1. Mn$_2$GeSe$_5$ (#20): HSE06+D3 calculated minimum direct band gap 1.88 eV, theoretical density 5.11 g/cm^3